Calculated properties

Task: estimate the r²SCAN+rVV10//rev-vdW-DF2 result for Si2Cl6 adsorbed on Si-terminated IrSi(011) (axes b < a < c) (remark: the same calculation in rev-vdW-DF2 missed its lab check on binding energies).
Answer: harmonic Gibbs free energy of adsorption at 10 Pa and 200 °C 0.64 eV, harmonic Gibbs free energy of adsorption at 10 Pa and 300 °C 0.90 eV and harmonic Gibbs free energy of adsorption at 10 Pa and 400 °C 1.15 eV

Task: estimate the B2GP-PLYP-D3(BJ)//ωB97X-D3(BJ) result for gaseous Mo(CO)(PMe3) (name: carbonyl(trimethylphosphine)molybdenum) (remark: not checked against measurements; a ground state's spin is unsure; spin-contaminated).
Answer: anion vertical electron detachment energy (VEDE) 0.63 eV

Q: What does r²SCAN+rVV10 give for the reaction Y-O + H2O → Y-OH + H-O of one molecule with one Y-O bond in a-Y₂Si₂O₇ (at one 2.26 Å bond picked for a low product, with the attacked Y bonded to 8 O, and the leaving O to 1 Si and 2 Y at angles of 98° and 141° to the bond) (remark: a learned potential made the glass; other bonds change too; the attacked bond doesn't fully break)?
A: The zero-point energy correction to the reaction energy (relative to the free gas and the empty glass) is 0.10 eV.

Q: What does r²SCAN+rVV10 give for Si substitutional at the Mo site of freestanding single-layer 2H-MoS₂ (remark: such values missed their lab check)?
A: The double acceptor level (-1/-2) above Ev is 1.84 eV, the double acceptor level (-1/-2) below Ec is -0.07 eV and the CTL (-1/-2) w.r.t. vacuum is -4.32 eV.

Q: What does harmonic transition-state theory on r²SCAN+rVV10//rev-vdW-DF2 give for the elementary step *Al(CH₃)₃F + *MoO₂F → *Al(CH₃)₂F + *MoO₂(CH₃)F on the Mo(110) surface (remark: the same calculation in rev-vdW-DF2 missed its lab check on barriers; a pose with a barely broken bond is lower; close to its periodic image, so may depend on the cell's size; only an estimate, as no saddle converged)?
A: The log10(k_rev/s⁻¹) at 300 °C, per site at unit coverages is 6.5.

Q: What does RPBE give for the point defect Pt_Cu in fcc copper (remark: the same calculation in PBEsol missed its lab check)?
A: The isotropic elastic dipole (positive for lattice expansion) is 3.3 eV.

Task: estimate the r²SCAN + transition-state theory with a kT/h prefactor result for a Ge dangling bond bonded to two Si atoms and one Ge atom near the interface between SiO₂ and fully relaxed Si₀.₂₅Ge₀.₇₅(001) (1.4 Å into the Si0.25Ge0.75 from interface 1, total charge +1, reaction: Ge-H + H on an anion → bare Ge + H2) (remark: one path at one site in one model; the same calculation in HSE06 missed its lab check).
Answer: log10(k_rev/s⁻¹) with zero-point energy correction at 125 °C 7.7 and log10(k_rev/s⁻¹) with zero-point energy correction at 400 °C 10.1

Q: What does DFT-PBEsol give for substitutional H (H_Al) in the off-centre configuration in titanium trialuminide (No. 139) (Al sublattice 4d, Strukturbericht D0_22) (remark: not checked against measurements)?
A: The E_f − E_f,min for H sites, Al-rich limit bounded by zero native defect formation energy is 2.41 eV, the E_f − E_f,min for H sites, Ti-rich limit bounded by zero native defect formation energy is 1.79 eV and the formation energy above that of the most favorable H site, for chemical potentials at the middle of their allowed range is 2.10 eV.

Task: estimate the DFT-r2SCAN result for the 12 Zn atoms in amorphous InGaZnO_x (In/Ga/Zn molar ratio 4/1/1) (non-defective cell, melt-quench realization 2) (remark: such values missed their lab check; a learned potential made the glass).
Answer: average magnitude of the ⁶⁷Zn quadrupole coupling constant C_Q over all Zn atoms 30.5 MHz, average absolute ⁶⁷Zn NQCC (C_Q) across the 6 sites bonded to 4 O atoms 28.0 MHz and average absolute ⁶⁷Zn NQCC (C_Q) across the 3 sites bonded to 5 O atoms 25.4 MHz

Task: estimate the DFT-HSE06 result for the point defect Nᵢ in ordered Hf₀.₅Zr₀.₅O₂ (No. 7) (polar orthorhombic phase, Hf and Zr in alternate (001) planes, charge -2, spin 1/2, about C1 symmetry, nucleus: Zr with 1 N at 2.11 Å and 7 O at 2.14 to 2.61 Å, 2.11 Å from the atom with the most spin) (remark: this charge is never the stable one; the isotropic part is numerically unsure by about 3 MHz; the isotropic part lacks core polarization).
Answer: ⁹¹Zr principal hyperfine coupling constant of smallest magnitude 10.5 MHz, zirconium-91 principal hyperfine coupling (intermediate in magnitude) 13.8 MHz and A(⁹¹Zr) principal value (largest in magnitude) 14.9 MHz

Task: estimate the harmonic transition-state theory on optB88-vdW//rev-vdW-DF2 result for the reaction CH3C(CH2)C(CH3)CHO* → CH3C(CH)C(CH3)CHO* + H* on Ru(10-15) (remark: the same calculation in rev-vdW-DF2 missed its lab check on barriers).
Answer: log10 k_fwd (s⁻¹) at 200 °C 4.0, log10 k_fwd (s⁻¹) at 300 °C 5.6, log10 k_fwd (s⁻¹) at 400 °C 6.8 and log10(k_rev/s⁻¹) at 300 °C, per site at unit coverages 8.2

Task: estimate the r²SCAN with semicore states result for a Zn atom (bonded to 5 O at 1.93 to 2.21 Å) in a-InGaZnO₄ (cooling rate 3 K/ps) (non-defective cell, melt-quench realization 5) (remark: such values missed their lab check; a learned potential made the glass).
Answer: QCC C_Q for Zn-67 -18.3 MHz

Q: What does RPBE//rev-vdW-DF2 give for SiH₄ on Ni(111) (remark: the same calculation in rev-vdW-DF2 missed its lab check on binding energies; some starts fell apart, so it may be short-lived)?
A: The harmonic Gibbs free energy of adsorption at 10 Pa and 200 °C is -0.04 eV, the harmonic Gibbs free energy of adsorption at 10 Pa and 300 °C is 0.17 eV and the harmonic Gibbs free energy of adsorption at 10 Pa and 400 °C is 0.38 eV.

Task: estimate the PBE0-D3(BJ)/SMD//B3LYP-D4 with no outer waters result for the aqueous conversion of [Ta(CHO2)(OH)4(H2O)] (distorted octahedral, singlet, ligand bound by 1 carboxyl O) to [Ta(CHO2)(OH)4] (octahedral, singlet, ligand bound by 2 carboxyl O) (balanced by liquid water; ligand, in any protonation state: formate) (remark: not checked against measurements).
Answer: ΔG° at 25 °C 15.5 kJ/mol

Q: What does ωB97M-V without VV10//ωB97X-D3(BJ) give for gaseous Hf(NMe2)(OMe) (name: (dimethylamido)(methoxo)hafnium)?
A: The electric dipole moment is 1.51 D.

Q: What does DFT-r2SCAN give for an additional gallium atom in an a-C:H matrix with 36 atomic percent hydrogen (EF = E_CBM − Eg/2) (remark: not checked against measurements; the glass is a bond-switching model; no lower charge was tried; charge or spin leaves the guest in some cells)?
A: The equilibrium charge state is 0.00 e.

Q: What does DFT-PBEsol give for perovskite-type CaGeO₃ (Pnma cell relaxed at zero pressure then held fixed, pseudocubic frame with a ≤ b ≤ c, single-domain state at 0 K) (remark: not checked against measurements)?
A: The large-signal permittivity along a over ±1 MV/cm is 20.0, the induced dipole moment per unit volume along a at 1 MV/cm is 1.68 μC/cm² and the stored energy density at 1 MV/cm along a is 0.84 J/cm³.

Task: estimate the scalar-relativistic Hartree-Fock result for the Rb–Cd pair (neutral atoms, isolated) (energies in the center-of-mass system, collision at zero impact parameter, lowest state found) (remark: not checked against measurements).
Answer: closest-approach distance at 1 eV 2.895 angstrom, closest-approach distance at 3 eV 2.399 angstrom, closest-approach distance at 10 eV 1.891 angstrom, closest-approach distance at 30 eV 1.522 angstrom, closest-approach distance at 100 eV 1.183 angstrom and closest-approach distance at 300 eV 0.925 angstrom

Q: What does HISS give for an O dangling bond (backed by one Si) with added H near the interface of SiO2 on the polar faces of 4H-SiC (3.3 Å into the amorphous SiO2 from interface 1, the Si face, (0001), of 4H-SiC against SiO2) (remark: one site in one model; a lower structure may be missing; the same calculation in HSE06 missed its lab check)?
A: The passivation energy (negative if exothermic) relative to molecular H₂, for EF at the 4H-SiC mid-gap is -3.01 eV.

Task: estimate the HSE06 ΔSCF on r²SCAN+rVV10 geometries result for a C atom (in C13H17HfO; bonded to 3 H and C; 6.1 Å above the adsorbate-free surface's top heavy atom) of the adsorbed product of the step Si-H* + Hf(MeCp)2Me(OMe) → Si-Hf(MeCp)2(OMe)* + CH4 on Si(100)-(2×1), with one H on each dimer atom (coverage 0.85 per nm²) (remark: not checked against measurements; the product may have lower forms).
Answer: core-level C 1s binding-energy shift (relative to C bonded to 3 H and C in gaseous Hf(MeCp)2Me(OMe)) 0.26 eV

Task: estimate the ωB97M-V/C-PCM//B3LYP-D4 result for aqueous-phase scission of the silicon–carbon bond in Si(NH₂)₃-CH₂SiH₃ (a molecular model for SiCN) by HF (explicit solvation by 3 further H2O, 1 mol dm⁻³ etchant, by an associative mechanism) (remark: this method missed its lab check; the change with temperature is unreliable; probably overstates the barrier, as another protonated group would leave first).
Answer: log10 k (Eyring, per bond, k in s⁻¹, 80 °C, 1 M etchant) -4.8

Task: estimate the HSE06-D3//r²SCAN+rVV10 result for CF2 adsorbed on hydroxylated monoclinic HfO2(-111), with 2.3 terminal OH and 2.3 bridging OH per nm² (coverage 0.76 per nm², intact) (remark: not checked against measurements; at best metastable, as a reacted form is lower in r2SCAN+rVV10; a bond of the surface opens).
Answer: binding energy to the surface (negative if bound) -1.63 eV

Q: What does RPBE give for diffusion of the interstitial Cu along the Σ3 (112)[1-10] symmetric tilt grain boundary in rock-salt TiN (remark: not checked against measurements)?
A: The barrier height for diffusive migration along [11̄0] is 1.74 eV.

Q: What does transition-state theory on optB88-vdW//r²SCAN+rVV10 give for the reaction O-H* + HfCp(OMe)3 → O-Hf(C5H5)(OMe)2* + MeOH (HfCp(OMe)3 = (cyclopentadienyl)trimethoxohafnium) on β-Si3N4(0001) with 6.0 OH and 6.0 NH per nm² (1.50 nm² cell, gas at 10 Pa) (remark: r2SCAN+rVV10 missed its lab check on sticking probabilities; the slab has a lower form)?
A: The log10 of the net rate per site in s⁻¹ at 150 °C, ignoring competing reactions is 4.1, the log10 of the net rate per site in s⁻¹ at 250 °C, ignoring competing reactions is 4.1, the log10 of the net rate per site in s⁻¹ at 350 °C, ignoring competing reactions is 3.5 and the log10 of the net rate per site in s⁻¹ at 450 °C, ignoring competing reactions is 2.5.

Q: What does DFT (LDA) give for orthorhombic antipolar HfO₂ (space group No. 61, Pbca) containing silicon on 6.25% of its cation sites (epitaxial constraint: polar phase (001), biaxial strain -1%, orientation of lowest energy for this phase, 1 SQS, Hf₃₀Si₂O₆₄) (remark: not checked against measurements)?
A: The calculated electronic band gap (counting any defect levels) is 3.79 eV.

Q: What does DFT (LDA) give for h-BN-like AlN with 8.33% In substitution on the cation sublattice, layers constrained to be planar (epitaxially strained to the (0001) plane of the wurtzite phase at -1% biaxial strain, single Al₄₄In₄N₄₈ SQS) (remark: not checked against measurements)?
A: The energy referenced to the wurtzite film is 532.4 meV per formula unit.

Q: What does r²SCAN+rVV10 give for an orthorhombic (Pca2_1) HfO₂(111) ferroelectric capacitor with W-terminated WN(0001) electrodes at zero bias (6 cation layers, mismatch taken up by straining the NiAs-type WN, abrupt interfaces, no domain walls, P = 0 taken at cubic fluorite) (remark: not checked against measurements)?
A: The minimum principal strain of the electrode matched to the film (tensile positive) is -5.0 % and the highest eigenvalue of the in-plane strain tensor of the electrode matched to the film (tension positive) is -2.5 %.

Task: estimate the DFT-r2SCAN result for the point defect V_Si in Ru₂Si (No. 62) (remark: not checked against measurements; its lowest form is Ru vacancy plus Ru on Si's site).
Answer: binding energy of the complex (energy released on pairing) for Ru vacancy and Ru on Si's site 0.31 eV

Q: What does ωB97M-V//ωB97X-D3(BJ) give for the gas-phase dissociative ionization e⁻ + Si(O)Me2 → SiMe2⁺ + O + 2 e⁻ (remark: not checked against measurements)?
A: The thermochemical onset at 0 K is 14.27 eV.

Q: What does DFT-r2SCAN give for aluminium oxide (No. 167) (corundum-type, under pure shear stress along [21̄1̄0] on (0001))?
A: The ΔV/V0 at shear strain γ = 19.2% is 3.9 % and the ΔV/V0 at shear strain γ = 21% is 9.2 %.

Task: estimate the r²SCAN with spin–orbit coupling + Boltzmann transport with a constant relaxation time result for LaIr2As2 (P4/nmm) (r2SCAN structure) (remark: the same calculation in r2SCAN missed its lab check on Hall coefficients for a constant mean free path).
Answer: normal Hall coefficient at 295 K (low field along a, negative for n-type conduction) 1.55 ×10⁻¹⁰ m³/C, ordinary Hall coefficient R0 in the low-field limit (T = 295 K, H ∥ c, negative for electrons) 3.86 ×10⁻¹⁰ m³/C and ordinary Hall coefficient R0 in the weak-field limit at 295 K, averaged over directions (negative for electron-like carriers) 2.32 ×10⁻¹⁰ m³/C

Task: estimate the ωB97X-D3(BJ) result for gaseous Pb(OH)3 (name: trihydroxolead).
Answer: centre-to-ligand Pb–O distance 2.085 angstrom, smallest angle subtended at lead by two bonded oxygen atoms 105 degrees and maximum O-Pb-O angle 106 degrees